At the revTPSS level, a freestanding sheet of BiSb<sub>3</sub>S<sub>3</sub>Te<sub>3</sub> in Pm (number of layers: 1) (remark: doubtful) shows an electron affinity of 4.35 eV.

At the DFT (PBEsol) level, Fe<sub>4</sub>Co<sub>2</sub>PtNi<sub>9</sub> in Pmmm shows a bulk modulus of 230 GPa.

According to TM, U2Ir2In in P4/mbm has a density of states within about 0.2 eV of the Fermi level of 1.700 states/eV per atom, a spin polarisation near the Fermi level of 41.08 % and a largest spin moment on one atom of 1.369 μB.

At the DFT (PBEsol) level, the (100) surface plane of LaPtAuAl<sub>5</sub> in Imm2 (8.3 Å thick film) (remark: doubtful) shows a density of states within about 0.2 eV of the Fermi level of 0.430 states/eV per atom.

According to DFT (r2SCAN), Hf<sub>4</sub>SnGe in P4/mcc has a density of states within about 0.4 eV of the Fermi level of 0.410 states/eV per atom.

According to MACE-MPA-0 (machine-learned potential), In-site Ge in Y<sub>6</sub>RuIn<sub>2</sub> in P31m (1 out of 6) has a substitution energy of -0.88 eV.

At the DFT (r2SCAN) level, ScInLa<sub>2</sub>Se<sub>6</sub> in Pm (remark: doubtful) shows a mean electron mass of 0.37 electron masses.

According to r²SCAN+SOC, Al-site Hf (site 2 of 3) in FeAl<sub>6</sub> in Cmcm (1 out of 24) has a substitution energy of -0.25 eV.

According to r²SCAN-L, PdPtIn2 in P4/mmm has a theoretical band gap of 0.00 eV.

At the WC level, Ca2Ir2In in P4/mbm shows a density of states within about 0.2 eV of the Fermi level of 0.304 states/eV per atom.

According to DFT (r2SCAN), the (100) surface plane of SrCuZn<sub>2</sub>Ga in Imm2 (8.5 Å thick film) has a mean distance to the nearest neighbour of 2.603 Å, a distance between the film's outermost nuclei of 6.458 Å and a shortest distance between two atoms of 2.395 Å.

According to DFT (PBEsol), RhPt<sub>5</sub>Pd<sub>4</sub> in P4/mmm has a bulk modulus of 255 GPa.